crystal, case, theory, result
gas-phase ligand exchange AlH(CH3)2 + CH3CH(CH3)OH → AlH(CH3CH(CH3)O)(CH3) + CH4, -, ωB97X-D3(BJ), Al-C distance (reacting bond in the first reactant) 1.95 Å; Al-C Mayer bond order (reacting bond in the first reactant) 1.06; Hirshfeld charge on the Al in the first reactant 0.55 e; H-O distance (reacting bond in the second reactant) 0.96 Å; H-O Mayer bond order (reacting bond in the second reactant) 0.98
the transition state of the gas-phase ligand exchange TiCpCl3 + Al(CH3)3 → Ti(CH3)Cl3 + Al(CH3)2Cp, "singlet path, step 2 of 2", ωB97X-D3(BJ), Al-C distance (bond that the reaction forms) 2.03 Å; Al-C Mayer bond order (bond that the reaction forms) 1.01
the transition state of the gas-phase ligand exchange Rh(EtCp)(cod) + AlCl3 → Rh(cod)Cl + Al(EtCp)Cl2, "singlet path, step 1 of 2; cod: 1,5-cyclooctadiene", ωB97X-D3(BJ), Al-C distance (bond that the reaction forms) 2.05 Å; Al-C Mayer bond order (bond that the reaction forms) 0.71
reactant complex of the gas-phase protolysis Al(CH3CH(CH3)O)(CH3)2 + N2H4 → Al(CH3CH(CH3)O)(NH2NH)(CH3) + CH4, spin-zero state, ωB97X-D3(BJ), Al-C distance (bond that the reaction breaks) 1.97 Å; Al-C Mayer bond order (bond that the reaction breaks) 1.09; H-N distance (bond that the reaction breaks) 1.02 Å; H-N Mayer bond order (bond that the reaction breaks) 0.94; Al-N distance (bond that the reaction forms) 2.08 Å; Al-N Mayer bond order (bond that the reaction forms) 0.54
ligand-exchange intermediate for Ga(C2H5)2(CH3)(g) + Al(CH3)3(g) → Ga(C2H5)(CH3)2(g) + Al(C2H5)(CH3)2(g), "spin multiplicity 1, containing both the breaking and the forming bonds", ωB97X-D3(BJ), Al-C distance (bond that the reaction forms) 2.16 Å; Al-C Mayer bond order (bond that the reaction forms) 0.53
gas-phase reaction AlH(CH3)2 + HBr → AlH(CH3)Br + CH4, -, ωB97X-D3(BJ), Al-C distance (reacting bond in the first reactant) 1.95 Å; Al-C Mayer bond order (reacting bond in the first reactant) 1.06; Hirshfeld charge on the Al in the first reactant 0.55 e; H-Br distance (reacting bond in the second reactant) 1.42 Å; H-Br Mayer bond order (reacting bond in the second reactant) 0.99